{"compound": "LiRuF6", "space_group": "P312", "system": "-1.2% biaxial strain in the (0001) plane", "method": "r²SCAN", "theoretical E_gap [eV]": 1.84}
{"compound": "MgHf2Ir3", "space_group": "P4/mmm, no. 123", "method": "HSE", "theoretical E_gap [eV]": 0.00}
{"compound": "ordered Ba0.5Sr0.5AgSb0.25As0.75", "space_group": "Cm, no. 8", "method": "HISS", "theoretical E_gap [eV]": 0.73}
{"compound": "silver tantalate", "space_group": "R-3c, no. 167", "method": "LDA", "theoretical E_gap [eV]": 1.66}